crystal  space group  system  theory  remark  result
InAgTe4  No. 2  -  r²SCAN  -  volume 30.6 A^3/atom
Ti3Nb3Ir2  R32  neutral Nb vacancy, 32-atom cell  HSE  -  average DOS within approximately ±0.4 eV of the Fermi level 0.649 states/eV per atom
filled skutterudite Pt4ThGe12  -  neutral Th_i center, simulation box of 34 atoms  r²SCAN  -  largest displacement of a host atom 1.506 Å
Ba3Zn2P4  C2/m  Ag substituting for Zn, 1 in 8  vdW-DF2  doubtful: it includes the strain energy of another functional's geometry  energy of substitution 0.54 eV
(110) Au6PdMg surface  No. 69  thickness t = 4.7 Å  r²SCAN  -  γ_surf 0.92 J/m2
ZrSi2  C2/c  In substituting for Si (next to 4 Si and 4 Zr), 1 in 20  r²SCAN  -  average DOS within approximately ±0.4 eV of the Fermi level 0.206 states/eV per atom
PbAgCs2Br6  No. 87  -  r²SCAN  -  average DOS within approximately ±0.4 eV of the Fermi level 0.167 states/eV per atom; Hill-averaged shear modulus GH 10.58 GPa; VRH Young's modulus 27.92 GPa; Poisson's ratio νH in the Hill approximation 0.320; longitudinal acoustic velocity (polycrystalline average) 2.849 km/s; transverse sound velocity vt of the polycrystalline aggregate 1.466 km/s
TlPO3 (thallium(I) metaphosphate)  No. 14  -  HSE  -  computed largest gap near EF 5.035 eV; computed energy gap between occupied and unoccupied states 5.035 eV
Zr3RuZn2  P-3m1  -  MACE-MPA-0 (machine-learned potential)  -  volume 18.2 A^3/atom
Pt6Fe7  No. 166  -  BEEF-vdW  -  net magnetic moment μ 1.61 Bohr magnetons per atom
(100) PtCaH4 surface  No. 71  thickness t = 9.6 Å  TM  doubtful: it includes the strain energy of another functional's geometry  γ_surf 0.74 J/m2
Sc3SiSe  P21/m  (001) surface, 15.1 Å film  GGA-PBEsol  -  γ_surf 0.95 J/m2
FrKCl2  R-3m  Rb substituting for K, 1 out of 7  BEEF-vdW  doubtful: it includes the strain energy of another functional's geometry  energy of substitution -0.02 eV
InY3Mg2  No. 123  -  GGA-PBEsol  -  average DOS within approximately ±0.2 eV of the Fermi level 1.036 states/eV per atom; Hill-averaged shear modulus GH 28.79 GPa; VRH Young's modulus 72.65 GPa; elastic constant C11 67.15 GPa; elastic constant C12 42.26 GPa; elastic constant C13 42.63 GPa
Zr3SiN  No. 63  -  HSE  -  average DOS within approximately ±0.2 eV of the Fermi level 0.365 states/eV per atom
(100) Ga2PtZr2 surface  No. 127  thickness t = 9.7 Å  r²SCAN  -  average distance from each atom to its closest neighbor 2.632 Å; slab thickness d between the centres of the outermost atoms 8.713 Å; shortest interatomic distance 2.498 Å